DFT results

## rutile-structured TiO2 with Ti-site co-substitution of 1 Be and 2 Sb per 16-f.u. supercell, most favorable arrangement found, P1 symmetry, no external stress
r2SCAN+rVV10 results
remark: not checked against measurements; the rutile cell is partly reconstructed; the rutile cell can't hold a distortion that may lower it
effective number of nearest neighbors around Sb: 5.9
largest deviation of Sb from its ideal lattice site: 0.13 Å
average Be–ligand bond length: 1.636 Å
minimum bond length around Be: 1.596 Å
effective number of nearest neighbors around Be: 3.8
largest deviation of Be from its ideal lattice site: 1.53 Å